First-principles data

ordered GeSe0.75S0.25 (P-1, #2), Sb replacing Se, ordered alloy, Wyckoff position 2i, coordinated by 3 Ge at an average distance of 2.57 Å
functional: DD-RSH-CAM
distance from the Sb atom to its nearest neighbour, Ge (charge 0): 2.72 Å
displacement of the Sb atom from the lattice site (charge 0): 0.14 Å
distance from the Sb atom to its nearest neighbour, Ge (charge -1): 2.70 Å
displacement of the Sb atom from the lattice site (charge -1): 0.14 Å